Calculated properties

According to HSE06, the (001) MnSe2O5 surface (C2/c) (5.1 Å film) has an average distance from each atom to its closest neighbor of 1.730 Å, a slab thickness between the outermost nuclei of 4.319 Å and a minimum nearest-neighbour distance of 1.649 Å.
At the r2SCAN+SOC level, ordered Hf0.5Zr1.5S3 (C2/m) shows a N(E) within ~0.4 eV of EF of 0.396 states/eV per atom.
According to PBEsol, Mg2ScPd2 (P-3m1) has a compression modulus of 83 GPa.
At the PBEsol level, the (010) Rh4NiZn surface (C2/m) (7.9 Å film) shows a work function of 4.4 eV.